Computed values

Within HSE06 + Boltzmann transport with a constant mean free path, AuHf2 (I4/mmm) (r2SCAN structure) (remark: the same calculation in r2SCAN missed its lab check) is found to have a 295 K ordinary Hall coeff. (low field, B along a, − for electrons, + for holes) of 8.23 ×10⁻¹⁰ m³/C, a low-field ordinary RH (295 K, H ∥ c) of 2.46 ×10⁻¹⁰ m³/C and a direction-averaged ordinary low-field Hall coefficient RH at 295 K (negative for electrons) of 6.31 ×10⁻¹⁰ m³/C. Within transition-state theory on r2SCAN+rVV10, tetrakis(dimethylamido)hafnium adsorbed on a full inhibitor layer of butanoic acid (bound by nPrCOOH + OH* → C4H7O2* + H2O; 3.4 per nm²) on amorphous SiO2 with 4.1 OH per nm² (1.45 nm² cell, gas at 10 Pa) (remark: not checked against measurements; one patch of a glass that a learned potential made; the slab has a lower form; with estimated vibrations) is found to have a log10 of the equilibrium fractional coverage by the intact molecule at 250 °C, ignoring reactions of -8.0.